Computed values

- trigonal Mg2Ga2S3Te2 (P-3m1): r²SCAN+D3(BJ) (remark: without LO-TO splitting) highest phonon wavenumber at q = 0 (without LO–TO splitting) 449 cm-1